Calculated properties

According to r2SCAN, Co substituting for Pd in Fe3PtPdNi3 (P4mm) (1 in 4) has a ΔE_sub of 0.09 eV. According to HSE06, Br substituting for Cl (site 1 of 2) in CuGaCl2I2 (P1) (1 in 12) has a ΔE_sub of 0.28 eV. At the PBEsol level, the point defect Al_Sb in famatinite Cu3S4Sb (No. 121) (substitution level 1/4) shows a ΔE_sub of -2.36 eV. According to PBEsol, the point defect Br_Te (next to 2 Be and 2 Zn) in BeTe4Zn3 (No. 115) (substitution level 1/16) has a ΔE_sub of 1.06 eV.